{"formula": "Cd2Zn3S3Se2", "sg": "R3m", "xc": "DFT-PBE", "conduction-band effective mass [m_e]": 0.13}
{"formula": "hexagonal Ta1 Te4 W1", "sg": "P-6m2", "case": "neutral Te-site vacancy (V(Te)) (next to 3 W), pure-element reservoirs, 24-atom supercell", "xc": "rev-vdW-DF2", "energy of formation [eV]": 3.2}
{"formula": "hexagonal Ge1 Ti1 W1", "sg": "P-62m", "xc": "DFT-PBEsol", "elastic constant C33 [GPa]": 267.9, "elastic constant C44 [GPa]": 85.85, "Poisson's ratio from the Hill-averaged bulk and shear moduli": 0.338, "polycrystalline P-wave velocity [km s⁻¹]": 5.254, "shear sound speed (polycrystalline) [km s⁻¹]": 2.599, "Debye temperature ΘD from the average sound velocity [K]": 349.1}
{"formula": "Hf1 S4 Sn1", "case": "slab model of the (110) surface, t_film ≈ 8 Å, surface ∥ parent {100}_cubic, outermost S → O", "xc": "DFT-PBEsol", "mean distance to the closest neighbouring atom [Å]": 2.316, "height difference Δz between the highest and lowest atoms [Å]": 6.003, "separation between a replacement atom and the closest atom in the rest of the thin film [Å]": 1.890}
{"formula": "monoclinic O3 Pb1 Sn2", "sg": "P21/m", "xc": "PBE+D3(BJ)", "DOS near EF (about ±0.4 eV) [states/eV per atom]": 0.034}
{"formula": "orthorhombic Ta1 V1", "sg": "Cmmm", "case": "(1 0 0) facet, 6.4 Å thick film", "xc": "DFT-PBE", "mean distance to the closest neighbouring atom [Å]": 2.614, "distance between the top and bottom atomic planes of the slab [Å]": 4.698, "shortest interatomic distance d_min [Å]": 2.559}
{"formula": "orthorhombic titanium monosilicide", "sg": "Cmmm", "case": "neutral Ti-site vacancy (V(Ti)), 32-atom supercell, Si-rich conditions", "xc": "DFT-r2SCAN", "energy of formation [eV]": 0.5}
{"formula": "trigonal Cr8 Nb3 Ta1", "sg": "P3m1", "xc": "MACE-MPA-0 (machine-learned potential)", "bulk modulus [GPa]": 209}
{"formula": "rhombohedral Bi2 Fe1 O6 Sc1", "sg": "R3", "case": "substitutional Sn impurity at the Fe site (Sn(Fe)), substitution level 1/4", "xc": "DFT-PBEsol", "remark": "not the ground state", "total magnetization of the cell [μ_B]": 14, "highest spin magnetic moment among all atomic sites [μ_B]": 3.556}
{"formula": "CrNbS4", "sg": "P-6m2", "case": "Co substituting for Cr, 1 in 4", "xc": "DFT (LDA)", "remark": "doubtful", "total magnetization of the cell [μ_B]": 0.001}
{"formula": "Hf6FeGa2", "sg": "P-62m", "case": "neutral Ga vacancy, 27-atom cell", "xc": "DFT-PBEsol", "DOS near EF (about ±0.4 eV) [states/eV per atom]": 1.057}
{"formula": "monoclinic Hf2 N5 Ti2 Zr1", "sg": "C2/m", "xc": "DFT-r2SCAN", "lattice constant a [Å]": 9.914, "unit-cell parameter b [Å]": 4.442, "c-axis lattice parameter [Å]": 7.006}
{"formula": "TiO2", "case": "(100) film, about 9 Å thick", "xc": "HSEsol", "calculated energy gap [eV]": 3.9}
{"formula": "tetragonal Ba3 Si4", "sg": "P42/mnm", "xc": "PBEsol+D3(BJ)", "calculated energy separation between the highest filled and lowest empty states [eV]": 0.000}
{"formula": "MgZn5Se3Te3", "sg": "P3m1", "case": "neutral H interstitial, 36-atom cell", "xc": "DFT-PBEsol", "remark": "doubtful", "total magnetization of the cell [μ_B]": 0.154, "highest spin magnetic moment among all atomic sites [μ_B]": 0.021}
{"formula": "monoclinic Ge1 O4 Sn1", "sg": "Pc", "case": "substitutional Al impurity at the Ge site (Al(Ge)), substitution level 1/4", "xc": "RPBE", "remark": "doubtful: it includes the strain energy of another functional's geometry", "substitution energy E_sub [eV]": -1.3}
{"formula": "orthorhombic Ge1 Si1 Ti1", "sg": "F222", "xc": "DFT-PBEsol", "formation energy [eV atom⁻¹]": -0.6}
{"formula": "Al2CS", "sg": "R3m", "case": "neutral Al vacancy (3-fold site), 28-atom cell", "xc": "PBE+D3(BJ)", "total magnetization of the cell [μ_B]": 3, "highest spin magnetic moment among all atomic sites [μ_B]": 0.223}
{"formula": "tetragonal Hg1 Mg4 Te5", "sg": "I-4", "xc": "SevenNet-0 (machine-learned potential)", "average volume per atom [Å3/atom]": 35}
{"formula": "tetragonal Ag1 Al2 Cu1", "sg": "P4mm", "xc": "DFT-PBEsol", "DOS near EF (about ±0.2 eV) [states/eV per atom]": 0.370}
{"formula": "tetragonal Ge5 Si4 Sn1", "sg": "I-4m2", "case": "neutral native Si interstitial (Si(i)), pure-element reservoirs, 30-atom supercell", "xc": "DFT-r2SCAN", "energy of formation [eV]": 4.3}
{"formula": "rock-salt lead telluride", "case": "(0 0 1) facet, 9.7 Å thick film", "experiment": "bulk PbTe (NaCl type, Fm-3m): band gap = 0.29 eV (at L)", "xc": "DFT-PBE", "calculated energy gap [eV]": 0.8}
{"formula": "monoclinic C3 Hf4 N3 Zr2", "sg": "Cm", "xc": "BLYP", "DOS near EF (about ±0.4 eV) [states/eV per atom]": 0.237}
{"formula": "cubic magnesium telluride", "sg": "F-43m", "case": "substitutional Se impurity at the Te site (Se(Te)), substitution level 1/16", "xc": "DFT-PBE", "lattice constant a [Å]": 6.474, "average distance from the impurity site to the 4 nearest atoms [Å]": 2.636, "change in average atomic volume [%]": -1.534}
{"formula": "orthorhombic hafnium silicate", "sg": "Cmmm", "case": "(0 1 0) facet, 9.8 Å thick film", "xc": "rSCAN", "electron affinity [eV]": 5.5}
{"formula": "tetragonal Ge1 Se1 Th1", "sg": "I4/mmm", "case": "substitutional Ga impurity at the Ge site (Ga(Ge)), substitution level 1/10", "xc": "DFT-PBEsol", "remark": "doubtful", "DOS near EF (about ±0.4 eV) [states/eV per atom]": 0.297}
{"formula": "trigonal Al1 Cu2 Ga1 O4", "sg": "P-3m1", "case": "(10-10) facet, 7.6 Å thick film", "xc": "DFT-r2SCAN", "ionization potential [eV]": 4.9}
{"formula": "tetragonal copper(II) selenide", "sg": "P4/nmm", "case": "two-dimensional structure, N = 3 layers", "xc": "r2SCAN+D3(BJ)", "DOS near EF (about ±0.2 eV) [states/eV per atom]": 0.707}
{"formula": "alpha-alumina", "case": "(0001) facet, 8.8 Å thick film", "xc": "HSE06@PBE", "ionization potential [eV]": 7.9}
{"formula": "orthorhombic S1 Se1 Sn2", "sg": "Pmn21", "xc": "DFT-HSE06", "calculated energy gap [eV]": 1.1}
{"formula": "rhombohedral Fe1 Ni1", "sg": "R-3m", "case": "(11-20) facet, 4.9 Å thick film", "xc": "DFT-PBE", "E_vac − EF [eV]": 3.8}
{"formula": "C16 Zr2Fe", "xc": "DFT-PBEsol", "DOS near EF (about ±0.2 eV) [states/eV per atom]": 1.008}